[RPBE on r²SCAN geometries] cubic cobalt disilicide (Fm-3m), Y dissolved, element-rich limits at μi = μi(pure element) or where a vacancy formation energy reaches zero, other compounds neglected (remark: the same calculation in r2SCAN missed its lab check; this route is in doubt): equilibrium activation energy for diffusion by the Co vacancy mechanism, relative to its most stable site (Co-rich limit) = 5.42 eV, equilibrium Ea for Co-vacancy-assisted diffusion from the ground-state site, Si-rich = 2.33 eV